Compound	Space group	Method	Result
PbSi3CGe3	R3m, No. 160	DFT-r2SCAN	unit-cell edge length a 7.621 Å; unit-cell parameter c 9.570 Å; ρ 5.395 g/cm³; mean nearest-neighbour (NN) spacing 2.200 Å; shortest center-to-vertex distance in the Si coordination polyhedron 2.013 Å; longest Si–neighbour distance in the first coordination sphere 2.013 Å
AgHf2Sb3	P-4m2, No. 115	DFT-PBEsol	unit-cell edge length a 3.952 Å; unit-cell parameter c 8.484 Å; ρ 10.40 g/cm³; mean nearest-neighbour (NN) spacing 2.887 Å
BaCr2P4O14	P-1, No. 2	PBE+U	unit-cell edge length a 6.238 Å; unit-cell edge length b 6.288 Å; unit-cell parameter c 7.949 Å
NiCoAl	F-43m, No. 216	DFT-PBE	unit-cell edge length a 5.492 Å; ρ 5.799 g/cm³; mean nearest-neighbour (NN) spacing 2.378 Å; shortest center-to-vertex distance in the Ni coordination polyhedron 2.378 Å; longest Ni–neighbour distance in the first coordination sphere 2.378 Å